First-principles data

DFT-PBEsol predicts that diffusion of the Si self-interstitial along the coincidence interface of tetragonal MoSi2(110) with N-terminated TiN(111) (matched at 4:9 surface cells, rotated by 0.1°, TiN strained by 0.9% and 0.6%) (remark: the same calculation in r2SCAN missed its lab check; an idealized interface) has a point-defect segregation energy from bulk MoSi2 (negative if exothermic) of -5.89 eV.